formula  case  method  remark  result
CH3OH(ad) → CH2OH(ad) + H(ad) on EtCp/Ru(10-15) (EtCp precoverage 1.8 × 10¹⁴ cm⁻²)  cell cross-section 1.69 nm^2  harmonic transition-state theory on optB88-vdW//rev-vdW-DF2  the same calculation in rev-vdW-DF2 missed its lab check on clean surfaces' barriers; any barrier to entering the layer is left out  base-10 logarithm of the reaction probability per incident gas molecule at 300 °C, if not blocked by the layer -1.5
MoO2Br2* → MoOBr2* + O* on I-precovered, Si-terminated tetragonal MoSi2(112) (5.6 I/nm²)  cell cross-section 1.24 nm^2  harmonic transition-state theory on RPBE//rev-vdW-DF2  the barrier may be too high, as the path starts above the reactants' lowest state; the surface itself rearranges; the layer rearranges into a higher form than its reference, and a lower one may exist; the search may have missed a lower arrangement of the layer; may be too fast, as any rise to the separated fragments isn't counted  base-10 logarithm of the reaction probability per incident gas molecule at 300 °C, if not blocked by the layer -21.9
surface reaction SiH3N(CH3)2* → N(CH3)2* + SiH3* over Si-terminated C54-phase TiSi2(111) pre-covered by 8.8 Br atoms per square nanometre  cell cross-section 1.36 nm^2  harmonic transition-state theory on r2SCAN+rVV10//rev-vdW-DF2  the same calculation in rev-vdW-DF2 missed its lab check on clean surfaces' barriers; the layer has a lower arrangement that the search missed; the surface itself rearranges; the layer rearranges into a higher form than its reference, and a lower one may exist; the search may have missed a lower arrangement of the layer; may include a further rebuilding of the surface; the layer is metastable; only an estimate, as no saddle converged; may be too fast, as any rise to the separated fragments isn't counted  base-10 logarithm of the reaction probability per incident gas molecule at 300 °C, if not blocked by the layer -21.5
reaction Ni(CH2CHCH2)(Cp)* → Ni(CH2CHCH2)* + (Cp)* on Ni-terminated δ-Ni2Si(100) (axes b < a < c) precovered with 13.4 Si per nm²  cell cross-section 1.05 nm^2  harmonic transition-state theory on optB88-vdW//rev-vdW-DF2  the same calculation in rev-vdW-DF2 missed its lab check on clean surfaces' barriers; DFT didn't follow the whole path; may be too fast, as any rise to the separated fragments isn't counted  log10 of the reactive sticking probability at 300 °C 0.0
reaction Rh(acac)(cod)* → Rh(cyclo[CH2CH2CHCHCH2CHCHCH])(acac)* + H* on Rh(111) precovered with 5.7 CO per nm²  1.57 nm² cell, acac: acetylacetonate, cod: 1,5-cyclooctadiene  harmonic transition-state theory on RPBE//rev-vdW-DF2  any barrier to entering the layer is left out; may be too fast, as any rise to the separated fragments isn't counted  base-10 logarithm of the reaction probability per incident gas molecule at 300 °C, if not blocked by the layer -27.1
the reaction Ru(acac)2(CO)2* → Ru(acac)(CO)2* + acac* on Al-terminated RuAl(100) precovered with 11.2 H per nm²  1.61 nm² cell, acac: acetylacetonate  harmonic transition-state theory on rev-vdW-DF2  this method missed its lab check on clean surfaces' barriers; any barrier to entering the layer is left out; the saddle is mainly another motion than the bond's breaking; may be too fast, as any rise to the separated fragments isn't counted  base-10 logarithm of the reaction probability per incident gas molecule at 300 °C, if not blocked by the layer 0.0
reaction Ir(MeCp)(cod)* → Ir(cod)* + (MeCp)* on Ir(211) precovered with 5.5 H per nm²  1.82 nm² cell, cod: 1,5-cyclooctadiene  harmonic transition-state theory on RPBE//rev-vdW-DF2  any barrier to entering the layer is left out; may be too fast, as any rise to the separated fragments isn't counted  base-10 logarithm of the reaction probability per incident gas molecule at 300 °C, if not blocked by the layer -9.5
formation of 2 NH2* from N2H4* on Mo(321) at a precoverage of 12.6 NH nm⁻²  cell cross-section 1.11 nm^2  harmonic transition-state theory on RPBE//rev-vdW-DF2  the barrier may be too high, as the path starts above the reactants' lowest state; any barrier to entering the layer is left out  base-10 logarithm of the reaction probability per incident gas molecule at 300 °C, if not blocked by the layer -6.9
reaction AlCl* → Al* + Cl* on Al/Rh-terminated RhAl(110) precovered with 4.9 AlCl per nm²  cell cross-section 1.01 nm^2  harmonic transition-state theory on rev-vdW-DF2  this method missed its lab check on clean surfaces' barriers; the barrier may be too high, as the path starts above the reactants' lowest state; any barrier to entering the layer is left out  base-10 logarithm of the reaction probability per incident gas molecule at 300 °C, if not blocked by the layer 0.0
surface Co(CO)4 splitting into Co(CO)3 and CO, all adsorbed, on Co/Si-terminated CoSi(100) precovered with 3.4 CO per nm²  cell cross-section 1.17 nm^2  harmonic transition-state theory on r2SCAN+rVV10//rev-vdW-DF2  the same calculation in rev-vdW-DF2 missed its lab check on clean surfaces' barriers; only an estimate, as no saddle converged; the slab's lower magnetic state isn't used; may be too fast, as any rise to the separated fragments isn't counted  base-10 logarithm of the reaction probability per incident gas molecule at 300 °C, if not blocked by the layer 0.0
the reaction Ni(CH2CHCH2)(Cp)* → Ni(cyclo[CCHCHCHCH])(CH2CHCH2)* + H* on Ni/Si-terminated NiSi(111) precovered with 4.3 I per nm²  1.16 nm² cell  harmonic transition-state theory on RPBE//rev-vdW-DF2  the barrier may be too high, as the path starts above the reactants' lowest state; the layer rearranges into a higher form than its reference, and a lower one may exist; any barrier to entering the layer is left out; may be too fast, as any rise to the separated fragments isn't counted  base-10 logarithm of the reaction probability per incident gas molecule at 300 °C, if not blocked by the layer -20.4
Si3H8* → SiH3SiH2SiH2* + H* on F-precovered, Si-terminated NbSi2(10-12) (16.3 F/nm²)  cell cross-section 1.53 nm^2  harmonic transition-state theory on rev-vdW-DF2  this method missed its lab check on clean surfaces' barriers; the layer has a lower arrangement that the search missed; the barrier may be far too high, as the path may not begin at the reactant's lowest pose; the surface itself rearranges; counts from the reactant's rearranged layer; the top may be too high, as its layer is in a higher form than the reactant's; may include a further rebuilding of the surface  base-10 logarithm of the reaction probability per incident gas molecule at 300 °C, if not blocked by the layer -19.6
SiH2Cl2* ⟶ SiHCl2* + H* on a 10.1 nm⁻² F-precovered, Si-terminated RhSi(011) surface (MnP type, b < a < c)  cell cross-section 1.58 nm^2  harmonic transition-state theory on rev-vdW-DF2  this method missed its lab check on clean surfaces' barriers; the layer has a lower arrangement that the search missed; the surface itself rearranges; counts from the reactant's rearranged layer; may include a further rebuilding of the surface; any barrier to entering the layer is left out  base-10 logarithm of the reaction probability per incident gas molecule at 300 °C, if not blocked by the layer -2.0
the reaction Al(C2H5)2I* → Al(C2H5)I* + C2H5* on Al-terminated Al3Ta(110)  -  harmonic transition-state theory on RPBE//rev-vdW-DF2  no saddle was found on the path  log10 of the reactive sticking probability at 300 °C -1.0
reaction Sc(N(CH3)2)3* → Sc(CH3NCH2)(N(CH3)2)2* + H* on Al/Sc-terminated Al3Sc(111) precovered with 10.3 H per nm²  cell cross-section 2.03 nm^2  harmonic transition-state theory on rev-vdW-DF2  this method missed its lab check on clean surfaces' barriers; may be too fast, as any rise to the separated fragments isn't counted  base-10 logarithm of the reaction probability per incident gas molecule at 300 °C, if not blocked by the layer 0.0